DFT results

strained cells' levels (r2SCAN, without spin-orbit coupling) predicts that Cu2BeGeTe4 [I-4] has a hole deformation potential of 2.1 eV.
strained cells' levels (r2SCAN, without spin-orbit coupling) gives Hg2Zn2TeSe3 [C2] a hole deformation potential of 2.7 eV.
strained cells' levels (r2SCAN, without spin-orbit coupling) predicts that Mg2TeSe [R3m] has a hole deformation potential of 3.5 eV.
strained cells' levels (r2SCAN, without spin-orbit coupling) predicts that Y$_{2}$O$_{4}$ [#12] has a hole deformation potential of 2.0 eV.
strained cells' levels (r2SCAN, without spin-orbit coupling) gives tetragonal InTlTe$_{2}$ a hole deformation potential of 3.7 eV.
strained cells' levels (r2SCAN, without spin-orbit coupling) predicts that ordered In$_{0.5}$Al$_{0.5}$Sb [#122] (temperature: 900, bands: hse06, carriers: holes, doping: 19) has a hole deformation potential of 1.6 eV.
strained cells' levels (r2SCAN, without spin-orbit coupling) predicts that BaAg2GeS4 [P3121] has a hole deformation potential of 2.8 eV.
strained cells' levels (r2SCAN, without spin-orbit coupling) gives BeHg$_{3}$Te$_{4}$ [#121] (temperature: 600, bands: hse06, carriers: holes, doping: 19) a hole deformation potential of 2.7 eV.
strained cells' levels (r2SCAN, without spin-orbit coupling) predicts that InTe [#194] (temperature: 600, bands: hse06, carriers: holes, doping: 19) has a hole deformation potential of 2.5 eV.
strained cells' levels (r2SCAN, without spin-orbit coupling) predicts that Mg3CdSe4 [P-43m] has a hole deformation potential of 1.2 eV.
strained cells' levels (r2SCAN, without spin-orbit coupling) gives AgK$_{5}$I$_{4}$ [#139] a hole deformation potential of 0.9 eV.
strained cells' levels (r2SCAN, without spin-orbit coupling) predicts that Sr$_{3}$AsP$_{2}$ [#189] (temperature: 600, bands: hse06, carriers: holes, doping: 19) has a hole deformation potential of 2.5 eV.